First-principles data

| Compound | System | Theory | Remark | log10(reaction probability per collision from the gas) at 300 °C, site blocking by the layer ignored |
|---|---|---|---|---|
| MoO₂F₂(a) → MoO₂F(a) + F(a) on the Mo(110) surface with a preadsorbed fluorine density of 10.7 atoms/nm² | 1.12 nm² of surface per periodic cell | harmonic transition-state theory on rev-vdW-DF2 | this method missed its lab check on clean surfaces' barriers; the layer has a lower arrangement that the search missed; the saddle has no imaginary mode on a rigid slab; the layer rearranges into a higher form than its reference, and a lower one may exist; an earlier saddle may be higher; may be too fast, as any rise to the separated fragments isn't counted | 0.0 |
| splitting of surface-bound HCOOH into surface-bound HCOO and H on the ruthenium (101̄5) surface already carrying 1.8 cyclopentadienyl ligands per square nanometer | 1.69 nm² of surface per periodic cell | harmonic transition-state theory on rev-vdW-DF2 | this method missed its lab check on clean surfaces' barriers; any barrier to entering the layer is left out | 0.0 |
| the reaction RhH(CO)4* → Rh(CO)4* + H* on Rh(111) precovered with 7.9 CO per nm² | 1.01 nm² cell | harmonic transition-state theory on rev-vdW-DF2 | this method missed its lab check on clean surfaces' barriers; only an estimate, as no saddle converged; may be too fast, as any rise to the separated fragments isn't counted | 0.0 |